DFT results

Q: What does HISS give for AuPtCa4(101) (space group P4/mmm) (16.2 Å slab)?
A: The electron work function is 2.73 eV.

Q: What does MS0 give for the (11-20) surface of Co2AgAl4 (space group R-3m) (5.6 Å film) (remark: doubtful)?
A: The electron work function is 4.24 eV.

Task: estimate the r2SCAN meta-GGA result for Pd3CrTi4(110) (space group P4/mmm) (6.2 Å slab) (remark: doubtful).
Answer: electron work function 4.05 eV

Task: estimate the HSE06 hybrid DFT result for the (010) surface of YAu6Al (space group C2/m) (10.8 Å film).
Answer: electron work function 4.38 eV

Task: estimate the AM05 result for a (100) slab of Mn2YGeSi (≈8 Å thick, Mn → Cr substitution at the outermost Mn sites).
Answer: electron work function 3.82 eV

Task: estimate the DFT (PBEsol) result for the (010) surface of Mo6Ag (space group Fmmm) (8.8 Å film).
Answer: electron work function 4.64 eV

Q: What does r2SCAN meta-GGA give for Al5Rh4Ru(110) (space group P4/mmm) (4.2 Å slab)?
A: The electron work function is 4.80 eV.

Task: estimate the HSEsol result for BiSc5Se4(100) (space group Immm) (7.8 Å slab).
Answer: electron work function 3.39 eV

Task: estimate the HSE06 hybrid DFT result for Mo3Nb2Ta(101) (space group P4/mmm) (6.1 Å slab).
Answer: electron work function 3.69 eV

Task: estimate the HISS result for ZnPd4Sc2Y(11-20) (space group R-3m) (4.6 Å slab).
Answer: electron work function 3.38 eV

Q: What does HSE06 hybrid DFT give for NiNbGe(100) (space group Pnma) (6.2 Å slab)?
A: The electron work function is 4.72 eV.

Q: What does r2SCAN meta-GGA give for SnVTi(001) (space group I4/mmm) (21.4 Å slab)?
A: The electron work function is 4.12 eV.

Q: What does MS-PBEl give for Zn2Ir2B(100) (space group P4/mbm) (11.3 Å slab)?
A: The electron work function is 4.24 eV.

Task: estimate the HSE12s result for V2Ti3N4(001) (space group C2/m) (12.4 Å slab).
Answer: electron work function 3.95 eV

Q: What does r²SCAN+rVV10 give for CoAuS2(010) (space group P2/c) (16.6 Å slab)?
A: The electron work function is 5.10 eV.

Q: What does DFT (PBEsol) give for In2Ni6C(111) (space group Fm-3m) (8.6 Å slab)?
A: The electron work function is 4.89 eV.